Calculations on the bound P–vacancy pair, with the vacancy on the Si site, in orthorhombic ZrSi₂ in Cmcm (lowest in energy of the symmetry-distinct Si sites, P coordination: 2 Si + 6 Zr) with DFT-r2SCAN yield a vibrational energy ħω of P in the fixed host (lowest of three modes) of 30 meV, a vibrational energy ħω of P in the fixed host (middle of three modes) of 35 meV and a vibrational energy ħω of P in the fixed host (highest of three modes) of 39 meV.